1. CaAg$_{2}$SnS$_{4}$ [I$\bar{4}$2m], electrons: HSE06+SOC max. power factor/τ (T = 300 K) 2.1 ×10¹⁰ W/(m K² s), max. power factor/τ (T = 600 K) 5.6 ×10¹⁰ W/(m K² s), max. power factor/τ (T = 900 K) 9.8 ×10¹⁰ W/(m K² s)
2. Sr(OH)Cl [P6$_{3}$mc]: r2SCAN (remark: signs depend on the cell's orientation) electronic term of the EO tensor element r$_{33}$ -0.73 pm/V, electronic term of the EO tensor element r$_{13}$ -0.12 pm/V, electronic term of the EO tensor element r$_{51}$ -0.12 pm/V
3. As$_{2}$S$_{5}$ [C2/c]: r2SCAN+rVV10 energy above the convex hull 67 meV/atom, energy of cohesion 3.13 eV per atom, D$_{calc}$ 2.92 g/cm3
4. ErBi$_{2}$O$_{4}$Cl [P4/mmm], holes: HSE06 max. power factor/τ (T = 300 K) 10 ×10¹⁰ W/(m K² s), max. power factor/τ (T = 600 K) 32 ×10¹⁰ W/(m K² s), max. power factor/τ (T = 900 K) 50 ×10¹⁰ W/(m K² s)
5. ZnMnCr$_{4}$Se$_{8}$ [F$\bar{4}$3m]: r2SCAN and HSE06 k²_max (thickness-shear mode) 0.0 %, max. e31,f (clamped film) 0.03 C/m2, maximum thin-film energy harvesting figure of merit 0.01 GPa
6. Hf2Ru3Sb2 [R3m]: r2SCAN (remark: without LO-TO splitting) maximum zone-center phonon frequency (no LO-TO splitting) 225 cm-1
7. Sr$_{2}$BiAlS$_{5}$ [Cmc2$_{1}$], at 600 K: r2SCAN median group velocity v$_{g}$ of the heat carriers in the direction of maximum thermal conductivity 1.5 km/s, κ-weighted median phonon lifetime for transport along the most conductive direction 2.2 ps
8. Na2ZnCl4 [Pnma], at 300 K: r2SCAN Λ$_{median}$ of heat-carrying phonons 14 nm, thermal-conductivity-weighted median phonon group velocity 1.7 km/s, τ$_{median}$ of heat-conducting phonons 7.1 ps
9. Ba2ZnP2 [Ibam], at 300 K: r2SCAN+rVV10 frequency at 50% cumulative lattice thermal conductivity for 100 nm grains 45 cm-1, frequency at 90% cumulative lattice thermal conductivity for 100 nm grains 131 cm-1
10. CaLaCrTaO$_{6}$ [Pc]: r2SCAN+U and HSE06 wavenumber of the most intense infrared band 363 cm-1, band strength A of the most intense IR absorption 1312 km/mol, total infrared intensity 10366 km/mol, maximum polar LO phonon wavenumber 762 cm-1
11. Cu$_{2}$HgGeSe$_{2}$S$_{2}$ [Fmm2]: r2SCAN+SOC (remark: The undoped crystal's own electrons and holes change the coefficient by 10 μV/K or more up to 10¹⁸ per cm³ at 300 K, up to 10¹⁹ at 600 K and up to 10²⁰ at 900 K, and the second set's often at heavier doping and lower temperature too. Those values, of which some even have their sign reversed, hang on the gap, and on giving electrons and holes the same relaxation time. r2SCAN usually makes a gap too narrow. HSE06 gives these bands a gap of 0.81 eV) thermopower S (undoped, a direction, 300 K) -212 uV/K, thermopower S (undoped, a direction, 600 K) -101 uV/K, thermopower S (undoped, a direction, 900 K) -88 uV/K, S$_{b}$ (undoped, 300 K) -268 uV/K, S$_{b}$ (undoped, 600 K) -133 uV/K, S$_{b}$ (undoped, 900 K) -111 uV/K
12. SrMn$_{2}$P$_{2}$ [I4/mmm]: r2SCAN distance between the nearest manganese and phosphorus atoms 2.42 Å, distance between the nearest strontium and phosphorus atoms 3.31 Å